Simulation summary

With transition-state theory on optB88-vdW//r2SCAN+rVV10, we obtain for tetrakis(dimethylamido)hafnium adsorbed on a full inhibitor layer of trimethoxy(phenyl)silane (bound by SiPh(OMe)3 + H* → SiC8H11O2* + CH4O; 2.5 per nm²), less one molecule per cell, on amorphous HfO₂ with 6.7 OH/nm² (cell footprint 1.19 nm²) (remark: not checked against measurements; one patch of a glass that a learned potential made; the reference layer relaxed to a lower form; with estimated vibrations) an Arrhenius activation energy Ea,des for desorption of the intact molecule, T = 250 °C of 1.13 eV, a decadic logarithm of the molecular desorption rate constant in s⁻¹ at 150 °C of 5.6, a decadic logarithm of the molecular desorption rate constant in s⁻¹ at 250 °C of 8.2 and a decadic logarithm of the molecular desorption rate constant in s⁻¹ at 350 °C of 9.9.